Simulation summary

HSE06 predicts that wurtzite-stannite Cu2MnGeS4 has a calculated energy gap of 2.14 eV. As measured, Cu2MnGeS4 (Pmn21) has a band gap of 2.21 eV.
r²SCAN gives trigonal RaMn2Sb2 (No. 164) a volume per atom of 31.6 A^3/atom.
derived from ABINIT (r2SCAN) and from the RPA on formation and cohesion (on r2SCAN's orbitals) predicts that Sc2ZnS (Cmcm) has an abs(ΔE_f(RPA) − ΔE_f(DFT)) of 0.068 eV/atom.
r²SCAN gives orthorhombic LiAlTiO4 (No. 74) a ΔE_f of -3.09 eV/atom.
r2SCAN+rVV10 predicts that orthorhombic RaSbO2Cl (No. 63) has an incompressibility of 49 GPa.
AFQMC on cohesion (against r2SCAN) predicts that PbHg2O4 (C2/m) has a ΔE_coh (AFQMC − DFT) of 0.08 eV/atom.
r²SCAN gives Zr7Ir3 (P63mc) a relative mass taken up as H2 in the first step of 0.08 %.
r²SCAN predicts that trigonal Ag2GaAlO4 (No. 164) has a volumetric mass density of 6.79 g/cm^3, an energy above the convex hull of competing phases of 9 meV per atom and an E_coh of 4.72 eV/atom.
r²SCAN predicts that the (110) face of cubic Ba3LaH8 (No. 221) has a surface energy of 0.57 J m⁻².
r²SCAN gives WRh8 (I4/mmm) a ΔE_f of -0.15 eV/atom.
r²SCAN gives hexagonal Zr2Mn12GaSn11 (No. 187) a rigidity modulus of 56 GPa and an E of 134 GPa.
the RPA on the volume (on r2SCAN's orbitals) predicts that tetragonal MgCdZn2Se4 (No. 121) has a volume in the random-phase approximation of 24.89 A^3/atom.